Sr$_3$S$_2$Te [#164]
functional: DFT (r2SCAN)
hole effective mass m$_h$* harmonically averaged over directions: 0.561 m0

NbCrN [P4/nmm]
functional: hybrid DFT (HSE06)
E$_{form}$: -0.5 eV/atom